Computed values

- water-solvated [La(C₆H₅O₇)(H₂O)₆] complex, tricapped trigonal prismatic, singlet, ligand bound by 3 carboxyl O, protonated at alcohol O; ligand, in any protonation state: citrate: ωB97M-V/SMD//B3LYP-D4 with no outer waters intrinsic atomic orbital charge on La 1.61 e, intrinsic atomic orbital charge on the citrate ligand -2.21 e, mean intrinsic atomic orbital charge per water ligand 0.10 e, intrinsic atomic orbital charge on the most positive H 0.425 e
- [LaCl(OH)(H₂O)₇]⁺ dissolved in water, capped square antiprismatic, singlet: ωB97M-V/SMD//B3LYP-D4 with no outer waters intrinsic atomic orbital charge on La 1.61 e, intrinsic atomic orbital charge on the Cl ligand -0.69 e, mean intrinsic atomic orbital charge per water ligand 0.09 e, intrinsic atomic orbital charge on the hydroxide ligand -0.59 e, intrinsic atomic orbital charge on the most positive H 0.426 e
- aqueous [LaF6]³⁻, octahedral, singlet: ωB97M-V/SMD//B3LYP-D4 with no outer waters intrinsic atomic orbital charge on La 1.57 e, mean intrinsic atomic orbital charge per F ligand -0.76 e
- water-solvated [LaF₃(H₂O)₅] complex, distorted dodecahedral, singlet: ωB97M-V/SMD//B3LYP-D4 with no outer waters intrinsic atomic orbital charge on La 1.69 e, mean intrinsic atomic orbital charge per F ligand -0.70 e, mean intrinsic atomic orbital charge per water ligand 0.08 e, intrinsic atomic orbital charge on the most positive H 0.425 e